Simulation summary

Formula  Case  Theory  Remark  Result
amorphous In-Ga-Zn oxide (In:Ga:Zn = 1:3:2)  O atom (bonded to 1 In and 2 Ga at 1.82 to 2.25 Å), defect-free, quenched sample 1  HSE06 on r2SCAN geometries  such values missed their lab check; a learned potential made the glass  ¹⁷O quadrupole coupling constant (C_Q) 5.09 MHz
low-density non-crystalline InGaZnO4 (mass density 4.75 g/cm³)  O atom (bonded to 2 In and 1 Ga; 3.50 Å from the defect) at an O vacancy holding one H (charge +1; as H on metal; the missing O was bonded to 2 In and 1 Ga; nearest metals Ga at 1.9 Å, In at 2.4 Å, In at 2.9 Å, Zn at 3.3 Å and Zn at 4.0 Å)  LAK on r2SCAN geometries  such values missed their lab check; a learned potential made the glass  ¹⁷O quadrupole coupling constant (C_Q) 4.47 MHz
amorphous In-Ga-Zn-O (In:Ga:Zn = 2:3:1)  O atom (bonded to 3 In and 1 Ga; 2.52 Å from the defect) at an O vacancy holding one H (charge -1; as H on metal; the missing O was bonded to 1 In and 2 Ga; nearest metals Ga at 2.0 Å, In at 2.1 Å, Ga at 2.2 Å, Ga at 2.6 Å and Ga at 3.4 Å)  LAK on r2SCAN geometries  such values missed their lab check; a learned potential made the glass; it may ionize in a larger cell; metals trap two of the electrons, and in HSE06 such forms are almost never as stable as charge +1; the sign means little, as η is near 1  ¹⁷O quadrupole coupling constant (C_Q) 2.95 MHz
amorphous Ga-Zn oxide (Ga:Zn = 5:1)  O atom (bonded to 3 Ga at 1.87 to 2.00 Å), defect-free, quenched sample 2  LAK on r2SCAN geometries  such values missed their lab check; a learned potential made the glass  ¹⁷O quadrupole coupling constant (C_Q) 5.08 MHz
amorphous In-Ga-Zn-O (In:Ga:Zn = 3:1:2)  O atom (of a hydroxyl; neighbours In at 2.16 Å (which has 6 O), In at 2.17 Å (6 O), Zn at 2.25 Å (5 O); H at 0.981 Å; 0.98 Å from the defect) at interstitial H (charge -1; as a hydroxyl; nearest metals Zn at 2.2 Å, In at 2.5 Å, In at 2.7 Å, Ga at 3.3 Å and Ga at 3.3 Å)  HSE06 on r2SCAN geometries  such values missed their lab check; a learned potential made the glass; the structure isn't a minimum in HSE06; it may ionize in a larger cell; metals trap two of the electrons, and in HSE06 such forms are almost never as stable as charge +1; includes a lasting rearrangement of the glass  ¹⁷O quadrupole coupling constant (C_Q) -5.41 MHz; asymmetry ηQ of the quadrupole coupling tensor 0.70
amorphous In-Ga-Zn-O (In:Ga:Zn = 2:1:3)  O atom (bonded to 2 In and 1 Zn; to 2 In and 2 Zn without the defect; 2.37 Å from the defect) at an O vacancy (charge 0; the missing O was bonded to 1 In, 1 Ga and 2 Zn; nearest metals Zn at 1.7 Å, In at 1.7 Å, Ga at 2.0 Å, Zn at 2.4 Å and Zn at 3.5 Å)  LAK on r2SCAN geometries  such values missed their lab check; a learned potential made the glass; it may ionize in a larger cell; includes a lasting rearrangement of the glass  ¹⁷O quadrupole coupling constant (C_Q) 2.11 MHz
amorphous In-Ga-Zn-O (In:Ga:Zn = 4:2:3)  O atom (bonded to 2 In and 1 Ga; 2.88 Å from the defect) at an O vacancy holding two H (charge 0; as two H on metals; the missing O was bonded to 3 In; nearest metals In at 2.0 Å, In at 2.2 Å, In at 2.3 Å, Ga at 3.0 Å and Zn at 3.1 Å)  LAK on r2SCAN geometries  such values missed their lab check; a learned potential made the glass  ¹⁷O quadrupole coupling constant (C_Q) 4.20 MHz
amorphous In-Ga-Zn oxide (In:Ga:Zn = 5:1:6)  O atom (bonded to 1 In and 3 Zn at 1.96 to 2.22 Å), defect-free, quenched sample 3  HSE06 on r2SCAN geometries  such values missed their lab check; a learned potential made the glass  ¹⁷O quadrupole coupling constant (C_Q) -1.39 MHz